IrCl(CO)₃* → Ir(CO)₃* + Cl* on Ir(111) already carrying 5.8 × 10¹⁴ NH/cm², 1.03 nm² cell; r2SCAN+rVV10//rev-vdW-DF2 (remark: the same calculation in rev-vdW-DF2 missed its lab check on clean surfaces' barriers; a bond is so stretched that an adsorbate may be little more than its pieces; the layer rearranges into a higher form than its reference, and a lower one may exist; the saddle has no imaginary mode on a rigid slab); reaction barrier measured from the adsorbed reactant: 0.39 eV
reaction Mo(C6H6)2* → Mo(cyclo[CCHCHCHCHCH])(C6H6)* + H* on Mo(321) precovered with 10.8 H per nm², 1.67 nm² cell; optB88-vdW//rev-vdW-DF2 (remark: the same calculation in rev-vdW-DF2 missed its lab check on clean surfaces' barriers; an adsorbate's ring lies on the surface, and has nearly left its metal); reaction barrier measured from the adsorbed reactant: 0.72 eV
CH₃CHCHC(CH₃)O* → CH₃CCHC(CH₃)O* + H* on Al/Cu-terminated θ-CuAl₂(101); optB88-vdW//rev-vdW-DF2 (remark: the same calculation in rev-vdW-DF2 missed its lab check); reaction barrier measured from the adsorbed reactant: 1.06 eV; transition-state energy relative to the gas-phase reactant: -0.78 eV
I elimination from adsorbed cyclo[CH(SiI)CHCHCHCH] to adsorbed cyclo[CH(Si)CHCHCHCH] plus adsorbed I on the Si-terminated Mo₅Si₃(110) surface; RPBE//rev-vdW-DF2 (remark: a bond is so stretched that an adsorbate may be little more than its pieces; the barrier may be far too high, as the path may not begin at the reactant's lowest pose); reaction barrier measured from the adsorbed reactant: 0.24 eV
SiH₂Cl₂* dissociation into SiH₂Cl* and Cl* on Si-terminated Mo₃Si(110) with 7.4 preadsorbed Br atoms per nm², 1.35 nm² cell; rev-vdW-DF2 (remark: this method missed its lab check on clean surfaces' barriers); reaction barrier measured from the adsorbed reactant: 2.22 eV; reverse activation barrier from the separately adsorbed products: 0.96 eV; transition-state energy relative to the gas-phase reactant: 1.92 eV
reaction Ru(C₆H₆)* → Ru* + C₆H₆* on Al-terminated RuAl(100) precovered with 9.3 Al per nm², 1.07 nm² cell; RPBE//rev-vdW-DF2 (remark: only an estimate, as no saddle converged); reaction barrier measured from the adsorbed reactant: 0.88 eV; reverse activation barrier from the separately adsorbed products: 0.23 eV
elementary step RhH(CO)₄* → Rh(CO)₄* + H* on H-covered Rh(111) with 9.9 preadsorbed H atoms per nm², 1.01 nm² cell; rev-vdW-DF2 (remark: this method missed its lab check on clean surfaces' barriers; an adsorbed state may be short-lived; it may split as it lands); reaction barrier measured from the adsorbed reactant: 0.02 eV
reaction Ru(acac)2(CO)₂* → Ru(acac)(CO)₂* + acac* on Ru(0001) precovered with 5.0 CH₃ per nm², 1.59 nm² cell, acac: acetylacetonate; rev-vdW-DF2 (remark: this method missed its lab check on clean surfaces' barriers); reaction barrier measured from the adsorbed reactant: 1.43 eV
the reaction AlHBr* → AlBr* + H* on Al-terminated D023-ZrAl3(110); optB88-vdW//rev-vdW-DF2 (remark: the same calculation in rev-vdW-DF2 missed its lab check); reaction barrier measured from the adsorbed reactant: 0.29 eV
reaction AlH(CH3)2* → AlH(CH3)* + CH3* on Al-terminated γ-TiAl(110) precovered with 10.2 CH3 per nm², 1.37 nm² cell; optB88-vdW//rev-vdW-DF2 (remark: the same calculation in rev-vdW-DF2 missed its lab check on clean surfaces' barriers; the surface itself rearranges; an adsorbed state may be short-lived; it may split as it lands; the layer has a lower arrangement that the search missed; the layer rearranges into a higher form than its reference, and a lower one may exist; may include a further rebuilding of the surface); reaction barrier measured from the adsorbed reactant: 3.09 eV
Cl loss from adsorbed CoCl₂ to give CoCl* and Cl* on the Co/Si termination of CoSi(100) after preadsorption of 6.8 CH₃/nm², 1.17 nm² cell; RPBE//rev-vdW-DF2 (remark: the layer rearranges into a higher form than its reference, and a lower one may exist; the barrier may be too high, as the path starts above the reactants' lowest state); reaction barrier measured from the adsorbed reactant: 0.50 eV; reverse activation barrier from the separately adsorbed products: 0.84 eV
CCHN* dissociation to CHC* + N* on the CoSi₂(110) surface exposing both Co and Si; RPBE//rev-vdW-DF2; reaction barrier measured from the adsorbed reactant: 1.17 eV
hydrogen transfer from adsorbed Ta(CH₃O)₄(NH₂) to the N-terminated ε-TaN(101̄1) surface to form adsorbed Ta(CH₃O)₄(NH); r2SCAN+rVV10//rev-vdW-DF2 (remark: the same calculation in rev-vdW-DF2 missed its lab check; a bond is so stretched that an adsorbate may be little more than its pieces); reaction barrier measured from the adsorbed reactant: 1.24 eV
the reaction AlH(CH3)2* → Al(CH3)2* + H* on Al-terminated Al3Ta(110) precovered with 8.6 CH3O per nm², 1.4 nm² cell; RPBE//rev-vdW-DF2 (remark: the surface itself rearranges; the layer rearranges into a higher form than its reference, and a lower one may exist; an adsorbed state may be short-lived; the layer has a lower arrangement that the search missed; the barrier may be too low, as DFT didn't follow the whole path; the reactant is unbound in this method, so this means little); reaction barrier measured from the adsorbed reactant: 0.71 eV
elementary step RuF₅* → RuF₄* + F* on RuSi(110) (CsCl structure, Ru/Si termination) precovered with 6.2 Cl nm⁻², 0.97 nm² cell; RPBE//rev-vdW-DF2 (remark: the surface itself rearranges; an adsorbed state may be short-lived; the saddle has no imaginary mode on a rigid slab; the search may have missed a lower arrangement of the layer); reaction barrier measured from the adsorbed reactant: 0.01 eV
surface reaction SiH₃CH₃* → CH₃* + SiH₃* over Si-terminated tetragonal MoSi₂(112) pre-covered by 4.0 adsorbed N(CH₃)₂ per square nanometre, 1.24 nm² cell; r2SCAN+rVV10//rev-vdW-DF2 (remark: the same calculation in rev-vdW-DF2 missed its lab check on clean surfaces' barriers; the barrier may be too low, as DFT didn't follow the whole path); reaction barrier measured from the adsorbed reactant: 1.95 eV; transition-state energy relative to the gas-phase reactant: 1.65 eV
the reaction Hf(NH)Br3* → HfNBr3* + H* on Hf/N-terminated HfN(100); rev-vdW-DF2 (remark: this method missed its lab check); reaction barrier measured from the adsorbed reactant: 1.80 eV
Ni(CH₂CHCH₂)₂(a) → Ni(CH₂CHCH₂)(a) + CH₂CHCH₂(a) on Si-terminated NiSi₂(111) with 5.2 adsorbed CH₂CHCH₂ per nm², 1.15 nm² cell; rev-vdW-DF2 (remark: this method missed its lab check on clean surfaces' barriers; the surface itself rearranges; it may split as it lands; the layer has a lower arrangement that the search missed; the layer rearranges into a higher form than its reference, and a lower one may exist; the search may have missed a lower arrangement of the layer); reaction barrier measured from the adsorbed reactant: 0.78 eV
CH₂CHCHC* → CHCHCHC* + H*, Al/Cu-terminated η2-CuAl(001), axes b < c < a; rev-vdW-DF2 (remark: this method missed its lab check); reaction barrier measured from the adsorbed reactant: 0.99 eV
breakdown of CCHCHC(O)CCHCHC already adsorbed on platinum (111) into CCHCHCCO* and CHCHC*; r2SCAN+rVV10//rev-vdW-DF2 (remark: the same calculation in rev-vdW-DF2 missed its lab check); reaction barrier measured from the adsorbed reactant: 1.37 eV
SiH₃CH₃* → CH₃* + SiH₃* step on Si-terminated tetragonal-phase WSi₂(112) at an Cl pre-coverage of 8.0 nm⁻², 1.24 nm² cell; r2SCAN+rVV10//rev-vdW-DF2 (remark: the same calculation in rev-vdW-DF2 missed its lab check on clean surfaces' barriers; the surface itself rearranges; the layer rearranges into a lower form than its reference; the layer has a lower arrangement that the search missed; counts from the reactant's rearranged layer; the top may be too high, as its layer is in a higher form than the reactant's; may include a further rebuilding of the surface; only an estimate, as no saddle converged); reaction barrier measured from the adsorbed reactant: 3.14 eV
the reaction CH3CCHC(CH2)O* → CH2CCHC(CH2)O* + H* on Al-terminated NiAl(100); rev-vdW-DF2 (remark: this method missed its lab check); reaction barrier measured from the adsorbed reactant: 0.67 eV
SiF₂I₂* dissociation to SiF₂I* + I* on the Ti₅Si₃(0001) surface exposing both Si and Ti; r2SCAN+rVV10//rev-vdW-DF2 (remark: the same calculation in rev-vdW-DF2 missed its lab check; run without spin, with rev-vdW-DF2's change with spin added; the program warned about an electronic state; an adsorbate has partly split; it probably has a faster way to split); reaction barrier measured from the adsorbed reactant: 0.16 eV
the reaction Si2H6* → SiH3SiH2* + H* on Si-terminated PtSi(011) (axes b < a < c) precovered with 6.3 Cl per nm², 1.58 nm² cell; optB88-vdW//rev-vdW-DF2 (remark: the same calculation in rev-vdW-DF2 missed its lab check on clean surfaces' barriers); reaction barrier measured from the adsorbed reactant: 0.58 eV; transition-state energy relative to the gas-phase reactant: 0.19 eV
reaction Al(CH₃)₂Cl* → Al(CH₃)Cl* + CH₃* on Al/Co-terminated CoAl(110) precovered with 6.6 CO per nm², 0.91 nm² cell; optB88-vdW//rev-vdW-DF2 (remark: the same calculation in rev-vdW-DF2 missed its lab check on clean surfaces' barriers; the saddle has no imaginary mode on a rigid slab; the layer rearranges into a higher form than its reference, and a lower one may exist); reaction barrier measured from the adsorbed reactant: 0.40 eV; transition-state energy relative to the gas-phase reactant: -0.76 eV
decomposition of SiBr₂Cl* into SiBrCl* and Br* over Si/Ti-terminated TiSi₂(131) in the C54 phase (lattice constants ordered a < b < c); r2SCAN+rVV10//rev-vdW-DF2 (remark: the same calculation in rev-vdW-DF2 missed its lab check; the saddle is mainly another motion than the bond's breaking; further bonds break past the saddle); reaction barrier measured from the adsorbed reactant: 0.45 eV
the reaction CH3C(CH3)OH* → CH3C(CH2)OH* + H* on W(110); optB88-vdW//rev-vdW-DF2 (remark: the same calculation in rev-vdW-DF2 missed its lab check); reaction barrier measured from the adsorbed reactant: 0.58 eV
Ni(CO)₄* → Ni(CO)₃* + CO* on the Ni/Si-terminated NiSi(111) surface with 7.8 preadsorbed Ni atoms/nm², 1.16 nm² cell; r2SCAN+rVV10//rev-vdW-DF2 (remark: the same calculation in rev-vdW-DF2 missed its lab check on clean surfaces' barriers; an adsorbed state may be short-lived; it may split as it lands; the saddle is mainly another motion than the bond's breaking); reaction barrier measured from the adsorbed reactant: 0.05 eV
F atom transfer from adsorbed Al(CH₃)F to the Al-terminated Ni₂Al₃(101̄1) surface, leaving Al(CH₃)*; optB88-vdW//rev-vdW-DF2 (remark: the same calculation in rev-vdW-DF2 missed its lab check); reaction barrier measured from the adsorbed reactant: 0.34 eV
the reaction SiBr2* → SiBr* + Br* on Si-terminated NbSi2(10-12) precovered with 15.6 Si per nm², 1.53 nm² cell; optB88-vdW//rev-vdW-DF2 (remark: the same calculation in rev-vdW-DF2 missed its lab check on clean surfaces' barriers; the surface itself rearranges; an adsorbed state may be short-lived; the layer has a lower arrangement that the search missed; the layer is metastable); reaction barrier measured from the adsorbed reactant: 0.06 eV
*Mo(NH)I₃ → *Mo(HI)NI₂ on β-Mo₂N(001) (Mo/N termination); r2SCAN+rVV10//rev-vdW-DF2 (remark: the same calculation in rev-vdW-DF2 missed its lab check; the program warned about an electronic state; only an estimate, as no saddle converged); reaction barrier measured from the adsorbed reactant: 2.77 eV
SiH₃SiHSiH₃* decomposition to SiH₃SiH* and SiH₃* over the Si-terminated (210) facet of HfSi (lattice parameters ordered b < c < a); r2SCAN+rVV10//rev-vdW-DF2 (remark: the same calculation in rev-vdW-DF2 missed its lab check); reaction barrier measured from the adsorbed reactant: 0.55 eV